DFT (PBEsol) gives ordered Zr2Al0.5In0.5 (space group Amm2, No. 38) a volume of 21 Å^3/atom. DFT (PBEsol) predicts that La2AlSi (space group P2_1/m, No. 11) has a volume of 26 Å^3/atom. r2SCAN meta-GGA gives TlCuTiSe3 (space group P2_1/m, No. 11) a volume of 23 Å^3/atom. TM predicts that Fe3PtN (space group Pm-3m, No. 221) has a volume of 11 Å^3/atom. MACE-MPA-0 (machine-learned potential) predicts that SrSbAsO6 (space group P312) has a volume of 14 Å^3/atom. EAM (force field) gives PtAg3 (space group I4/mmm, No. 139) a volume of 16 Å^3/atom. MEAM (force field) predicts that Mn3Co (space group P4/mmm, No. 123) has a volume of 12 Å^3/atom. r2SCAN meta-GGA predicts that Hf3ZrNi4Au2 (space group Amm2, No. 38) has a volume of 16 Å^3/atom. OFR2 gives SrPd2P4 (space group I4/mmm, No. 139) a volume of 19 Å^3/atom. r2SCAN meta-GGA gives CaLa2Au6 (space group P6/mmm, No. 191) a volume of 24 Å^3/atom. rev-vdW-DF2 gives AlInB2Sb3As (space group Cm, No. 8) a volume of 23 Å^3/atom. r2SCAN+rVV10 gives Y2RhNiAl (space group Imm2) a volume of 19 Å^3/atom. HSE06+D3 gives ordered SnS0.5Se1.5 (space group Cm, No. 8) a volume of 26 Å^3/atom. EAM (force field) predicts that Fe2Co3Ni3 (space group P-1, No. 2) has a volume of 11 Å^3/atom. r2SCAN meta-GGA gives CaCrO3 (space group Pnma) (remark: not the ground state) a volume of 10 Å^3/atom. MACE-MPA-0 (machine-learned potential) gives CoCu7 (space group P21/m) a volume of 12 Å^3/atom.